indium zinc oxide (amorphous, 1 In per 2 Zn), O atom (bonded to 1 In and 3 Zn; 2.79 Å from the defect) at an O vacancy with one H 2.9 Å away (charge -1; as H on metal; the missing O was bonded to 4 Zn; the metals nearest to the vacant site are Zn at 1.5 Å, Zn at 1.6 Å, Zn at 1.8 Å, Zn at 2.3 Å and Zn at 3.2 Å) by HSE06 on r2SCAN geometries (remark: such values missed their lab check; a learned potential made the glass; it may ionize in a larger cell; metals trap two of the electrons, and in HSE06 such forms are almost never as stable as charge +1) → quadrupole coupling C_Q of ¹⁷O 1.66 MHz